Computed values

With RPBE, we obtain for Sr2ZrRuO6 in P4/mmm (at 8 GPa) (remark: doubtful) a magnetic moment of 0.16 μB/atom.